formula & system & method & remark & result \\
\hline
W(CO)$_6$ on β-Si$_3$N$_4$(0001) with surface coverages of 6.0 OH/nm² and 6.0 NH/nm² & adsorbed without dissociation, 0.67/nm² & r2SCAN+rVV10 & the surface is metastable, as it has a lower form & adsorption-induced deformation energy of the surface 0.03 eV; adsorbate preparation energy 0.01 eV; interaction energy between the deformed adsorbate and the deformed surface -0.70 eV; non-local dispersion part of the adsorption energy -0.38 eV \\
Hf(NEt2)4 adsorbed on bare TiN(100) & adsorbed without dissociation, 0.56/nm² & r2SCAN+rVV10 & - & adsorption-induced deformation energy of the surface 0.47 eV; adsorbate preparation energy 1.97 eV; interaction energy between the deformed adsorbate and the deformed surface -4.19 eV; non-local dispersion part of the adsorption energy -1.60 eV \\
MoF$_6$ on Mo(110) precovered with 0.5 ML O in threefold hollow sites, (2×1) cell & adsorbed without dissociation, 0.89/nm² & r2SCAN+rVV10 & partly dissociated, with a bond stretched by over 18%; at best metastable, as a reacted form is lower in r2SCAN+rVV10; a bond of the surface opens & adsorption-induced deformation energy of the surface 0.61 eV; adsorbate preparation energy 3.01 eV; interaction energy between the deformed adsorbate and the deformed surface -5.77 eV; non-local dispersion part of the adsorption energy -0.48 eV \\
pyrrole adsorbed on bare β-Mo2N(001) & adsorbed without dissociation, 0.69/nm² & r2SCAN+rVV10 & the surface is metastable, as it has a lower form & adsorption-induced deformation energy of the surface 0.84 eV; adsorbate preparation energy 2.97 eV; interaction energy between the deformed adsorbate and the deformed surface -5.95 eV; non-local dispersion part of the adsorption energy -0.56 eV \\
COS/a-SiO$_2$ with 4.1 surface OH groups per nm² & adsorbed without dissociation, 0.69/nm² & r2SCAN+rVV10 & one small patch, and a learned potential made the glass; the surface is metastable, as it has a lower form & adsorption-induced deformation energy of the surface 0.06 eV; adsorbate preparation energy 0.01 eV; interaction energy between the deformed adsorbate and the deformed surface -0.53 eV; non-local dispersion part of the adsorption energy -0.20 eV; adsorption ΔZPE 0.02 eV; ω$_{max}$ of the adsorbate (harmonic) 2070 cm⁻¹ \\
Ru(0001) with adsorbed HCOOH and no other surface species or termination layer & adsorbed without dissociation, 0.99/nm² & r2SCAN+rVV10 & at best metastable, as a reacted form is lower in r2SCAN+rVV10 & adsorption-induced deformation energy of the surface 0.05 eV; adsorbate preparation energy 0.12 eV; interaction energy between the deformed adsorbate and the deformed surface -1.18 eV; non-local dispersion part of the adsorption energy -0.26 eV; adsorption ΔZPE 0.01 eV; ω$_{max}$ of the adsorbate (harmonic) 3091 cm⁻¹ \\
atomic Cl adsorbed on bare Cu(110) & coverage 0.93 per nm² & r2SCAN+rVV10 & - & adsorption-induced deformation energy of the surface 0.07 eV; interaction energy between the deformed adsorbate and the deformed surface -3.95 eV; non-local dispersion part of the adsorption energy -0.14 eV; adsorption ΔZPE 0.03 eV; ω$_{max}$ of the adsorbate (harmonic) 312 cm⁻¹ \\
HNMe2 adsorbed on bare α-Al2O3(0001) & adsorbed without dissociation, 0.73/nm² & r2SCAN+rVV10 & - & adsorption-induced deformation energy of the surface 0.31 eV; adsorbate preparation energy 0.05 eV; interaction energy between the deformed adsorbate and the deformed surface -2.56 eV; non-local dispersion part of the adsorption energy -0.26 eV \\
aniline adsorbed on Si(111), with one CH3 on each top Si atom & adsorbed without dissociation, 0.87/nm² & r2SCAN+rVV10 & - & adsorption-induced deformation energy of the surface 0.01 eV; adsorbate preparation energy 0.00 eV; interaction energy between the deformed adsorbate and the deformed surface -0.45 eV; non-local dispersion part of the adsorption energy -0.28 eV \\
HfCl$_4$ on clean Ge(100)-p(2×2) with buckled dimers & adsorbed without dissociation, 0.78/nm² & r2SCAN+rVV10 & - & adsorption-induced deformation energy of the surface 0.27 eV; adsorbate preparation energy 1.39 eV; interaction energy between the deformed adsorbate and the deformed surface -2.82 eV; non-local dispersion part of the adsorption energy -0.47 eV; adsorption ΔZPE 0.01 eV; ω$_{max}$ of the adsorbate (harmonic) 384 cm⁻¹ \\
ZnMe2 adsorbed on hydroxylated wurtzite ZnO(0001), with 5.6 bridging OH per nm² & adsorbed without dissociation, 0.92/nm² & r2SCAN+rVV10 & the slab has an unscreened polarization field; at best metastable, as a reacted form is lower in r2SCAN+rVV10; a bond of the surface opens & adsorption-induced deformation energy of the surface 1.40 eV; adsorbate preparation energy 1.03 eV; interaction energy between the deformed adsorbate and the deformed surface -3.54 eV; non-local dispersion part of the adsorption energy -0.40 eV \\
BCl3 adsorbed on bare Al(111) & coverage 0.91 per nm², intact & r2SCAN+rVV10 & - & adsorption-induced deformation energy of the surface 0.11 eV; adsorbate preparation energy 2.20 eV; interaction energy between the deformed adsorbate and the deformed surface -2.84 eV; non-local dispersion part of the adsorption energy -0.31 eV; adsorption ΔZPE -0.02 eV; ω$_{max}$ of the adsorbate (harmonic) 735 cm⁻¹ \\
2,2,6,6-tetramethyl-3,5-heptanedione (enol) adsorbed on bare W(110) & adsorbed without dissociation, 0.67/nm² & r2SCAN+rVV10 & - & adsorption-induced deformation energy of the surface 0.42 eV; adsorbate preparation energy 3.66 eV; interaction energy between the deformed adsorbate and the deformed surface -7.22 eV; non-local dispersion part of the adsorption energy -1.22 eV \\
SiF4 adsorbed on a free monolayer of h-BN & coverage 0.74 per nm², intact & r2SCAN+rVV10 & - & adsorption-induced deformation energy of the surface 0.00 eV; adsorbate preparation energy 0.00 eV; interaction energy between the deformed adsorbate and the deformed surface -0.26 eV; non-local dispersion part of the adsorption energy -0.16 eV; adsorption ΔZPE 0.01 eV; ω$_{max}$ of the adsorbate (harmonic) 1021 cm⁻¹ \\
CoCp2 adsorbed on bare cubic TaN(100), distorted & adsorbed without dissociation, 0.65/nm² & r2SCAN+rVV10 & the program warned about an electronic state; partly dissociated, with a bond stretched by over 18%; the thin slab distorts; the surface is metastable, as it has a lower form & adsorption-induced deformation energy of the surface 1.00 eV; adsorbate preparation energy 4.75 eV; interaction energy between the deformed adsorbate and the deformed surface -7.85 eV; non-local dispersion part of the adsorption energy -1.05 eV \\
HCOOH adsorbed on fluorinated monoclinic HfO2(001), with 7.6 bridging F per nm² & coverage 0.95 per nm², intact & r2SCAN+rVV10 & one of several forms of this termination; the surface is metastable, as it has a lower form & adsorption-induced deformation energy of the surface 0.36 eV; adsorbate preparation energy 0.38 eV; interaction energy between the deformed adsorbate and the deformed surface -2.32 eV; non-local dispersion part of the adsorption energy -0.22 eV; adsorption ΔZPE 0.02 eV; ω$_{max}$ of the adsorbate (harmonic) 3080 cm⁻¹ \\
clean C54-TiSi$_2$(001) with adsorbed H$_2$ & adsorbed without dissociation, 0.64/nm² & r2SCAN+rVV10 & the thin slab distorts; the surface is metastable, as it has a lower form & adsorption-induced deformation energy of the surface 0.01 eV; adsorbate preparation energy 0.03 eV; interaction energy between the deformed adsorbate and the deformed surface -0.47 eV; non-local dispersion part of the adsorption energy -0.06 eV; adsorption ΔZPE 0.12 eV; ω$_{max}$ of the adsorbate (harmonic) 3614 cm⁻¹ \\
TiCl$_4$ on pristine rutile-type SnO$_2$(110) & adsorbed without dissociation, 0.78/nm² & r2SCAN+rVV10 & partly dissociated, with a bond stretched by over 18%; at best metastable, as a reacted form is lower in r2SCAN+rVV10 & adsorption-induced deformation energy of the surface 2.15 eV; adsorbate preparation energy 4.36 eV; interaction energy between the deformed adsorbate and the deformed surface -8.63 eV; non-local dispersion part of the adsorption energy -0.60 eV; adsorption ΔZPE 0.03 eV; ω$_{max}$ of the adsorbate (harmonic) 424 cm⁻¹ \\
AlMe2(OiPr) adsorbed on bare RuAl(110) & adsorbed without dissociation, 1.00/nm² & r2SCAN+rVV10 & at best metastable, as a reacted form is lower in r2SCAN+rVV10 & adsorption-induced deformation energy of the surface 0.22 eV; adsorbate preparation energy 2.36 eV; interaction energy between the deformed adsorbate and the deformed surface -5.38 eV; non-local dispersion part of the adsorption energy -0.72 eV \\
Ni(111) with adsorbed CF$_2$ and no other surface species or termination layer & adsorbed without dissociation, 1.20/nm² & r2SCAN+rVV10 & - & adsorption-induced deformation energy of the surface 0.08 eV; adsorbate preparation energy 0.12 eV; interaction energy between the deformed adsorbate and the deformed surface -2.82 eV; non-local dispersion part of the adsorption energy -0.23 eV; adsorption ΔZPE 0.05 eV; ω$_{max}$ of the adsorbate (harmonic) 1028 cm⁻¹ \\
adsorption structure of BH$_3$ on bare, non-hydroxylated m-ZrO$_2$($\bar{1}$11) & adsorbed without dissociation, 0.75/nm² & r2SCAN+rVV10 & - & adsorption-induced deformation energy of the surface 0.37 eV; adsorbate preparation energy 1.34 eV; interaction energy between the deformed adsorbate and the deformed surface -4.11 eV; non-local dispersion part of the adsorption energy -0.17 eV; adsorption ΔZPE 0.17 eV; ω$_{max}$ of the adsorbate (harmonic) 2542 cm⁻¹ \\
HCl adsorption complex on Si$_{0.5}$Ge$_{0.5}$(100)-(2x1) at an chlorine coverage of one atom per dimer atom & adsorbed without dissociation, 0.82/nm² & r2SCAN+rVV10 & one random arrangement of the alloy & adsorption-induced deformation energy of the surface 0.00 eV; adsorbate preparation energy 0.00 eV; interaction energy between the deformed adsorbate and the deformed surface -0.17 eV; non-local dispersion part of the adsorption energy -0.08 eV; adsorption ΔZPE 0.03 eV; ω$_{max}$ of the adsorbate (harmonic) 2885 cm⁻¹ \\
NH$_2$ on the unpassivated (111) face of bixbyite-phase Y$_2$O$_3$ & adsorbed without dissociation, 0.52/nm² & r2SCAN+rVV10 & - & adsorption-induced deformation energy of the surface 1.67 eV; adsorbate preparation energy 0.01 eV; interaction energy between the deformed adsorbate and the deformed surface -2.76 eV; non-local dispersion part of the adsorption energy -0.12 eV; adsorption ΔZPE 0.14 eV; ω$_{max}$ of the adsorbate (harmonic) 3476 cm⁻¹ \\
hexafluoroacetylacetone (enol) adsorbed on chlorinated rutile TiO2(110), with 2.6 terminal Cl and 2.6 bridging Cl per nm² & adsorbed without dissociation, 0.87/nm² & r2SCAN+rVV10 & - & adsorption-induced deformation energy of the surface 0.44 eV; adsorbate preparation energy 0.53 eV; interaction energy between the deformed adsorbate and the deformed surface -2.24 eV; non-local dispersion part of the adsorption energy -0.68 eV \\